Crystal	Symmetry	Case	Method	Remark	Result	measured
PbPd9	P4/mmm	-	r²SCAN	-	average volume per atom 15.7 Å3/atom	-
NiTi2Zr	Cmcm	-	r²SCAN	-	bulk elastic modulus 123 GPa	-
AlCoBO4	Pnma	-	r2SCAN+U	-	magnetization M 0.00 μB/atom	-
(103)-oriented Ga3ZnAuPt surface	P4/nmm	-	r²SCAN	-	surface formation energy 0.94 J/m2	-
Cu4WO5	Cm	-	r²SCAN	-	magnetization M 0.00 μB/atom	-
Be2BO4H	C2	-	r2SCAN+rVV10	-	E_f -2.52 eV/atom	-
InCu6	P-3m1	-	r²SCAN	-	average volume per atom 13.3 Å3/atom	-
(103)-oriented cubic V2FeO4 surface	-	-	r2SCAN+rVV10	may be polar	surface formation energy 1.73 J/m2	-
Co3C2	P-3m1	-	r²SCAN	-	average volume per atom 10.4 Å3/atom	-
AlZnMn2	Fm-3m	-	r²SCAN	-	shear modulus μ 37.8 GPa; Young's modulus E 98 GPa	-
Mn2GeAs	P-6m2	-	r²SCAN	-	E_f -0.29 eV/atom	-
Ge	P43212	-	QSGW with the vertex	-	QP energy gap at the vertex-corrected QSGW level 0.96 eV; vertex-corrected QSGW direct band gap 0.96 eV	-
ZrTiCr2Ge2	P4/nmm	(001) surface	r²SCAN	-	surface formation energy 1.57 J/m2	-
(010)-oriented GeSe2S surface	Cc	-	r²SCAN	-	surface formation energy 0.29 J/m2	-
SnSc4O	C2/c	-	r²SCAN	-	average volume per atom 19.4 Å3/atom	-
RuAgLaO4	Pmc21	-	r²SCAN	-	E_f -1.85 eV/atom	-
α-ferric oxide	R-3c	-	UppASD on a fit to orders in HSE06	-	Néel temperature used in the spin-dynamics simulation 1069 K; frequency of the highest-energy spin-wave excitations at 300 K 23.8 THz; highest-energy magnon linewidth at 300 K 1.2 THz	-
(110)-oriented Th2CrN3 surface	Immm	-	PBEsol	-	work function φ 2.92 eV	-
Ge3N4	I-43d	-	DD-r2SCANH with spin-orbit coupling	-	calculated E_gap 3.94 eV	-
NbNiYO5	C2/m	-	r2SCAN+U	-	E_f -2.92 eV/atom	-
MgDy2S4	Pbam	-	r²SCAN	4f levels left out	calculated E_gap 1.47 eV	MgDy2S4 (monoclinic): band gap = 2.38 eV (single crystal)
Mn6NiMg7O14	R-3	-	r2SCAN+U	-	magnetization M 0.00 μB/atom	-
AlGaCaSe4	P4/nbm	-	r2SCAN+rVV10	-	bulk elastic modulus 40 GPa	-
Al5Ca2F19	P-1	-	r²SCAN	-	average volume per atom 11.4 Å3/atom	-